- wurtzite indium nitride (P6_3mc): r2SCAN+D3(BJ) (remark: doubtful: it includes the strain energy of another functional's geometry) ΔEf -0.13 eV per atom; vs experiment: formation enthalpy = -4.8 kcal/mol (298 K)
- CdInGaSe4 (P222): DFT (r2SCAN) ΔEf -0.73 eV per atom
- BiScSb2Se2Te4, 2D sheet: PET-OMAD-S (machine-learned potential) ΔEf -0.49 eV per atom
- ordered ZnSe0.25S0.5Te0.25 (Amm2): PET-MAD-S 1.6 (machine-learned potential) ΔEf -0.83 eV per atom
- GeBi2Te4 (R-3m): SevenNet-l3i5 (machine-learned potential) (remark: doubtful: it includes the strain energy of another functional's geometry) ΔEf -0.20 eV per atom; vs experiment: formation enthalpy = -114 kJ/mol
- Y3ScCu4 (Im-3m): PET-OMAD-S (machine-learned potential) ΔEf -0.22 eV per atom
- Hf3ZrSe8 (P2/m), sheet, 1 layer: PET-OMAD-S+D3(BJ) (machine-learned potential) ΔEf -1.13 eV per atom
- alpha-silicon nitride (P31c): DFT-LDA (remark: doubtful: it includes the strain energy of another functional's geometry) ΔEf -1.62 eV per atom; vs experiment: formation enthalpy = -850.9 kJ/mol (α)